Simulation summary

Within DFT-PBEsol, LaLuAl₂O₆ (space group P4/mmm) (at 10 GPa) is found to have a mean electron effective mass of 0.47 m_e.

Pb3Ti2SnO9 (space group P4/mmm) was studied in DFT-PBEsol, where its mean electron effective mass equals 0.69 m_e.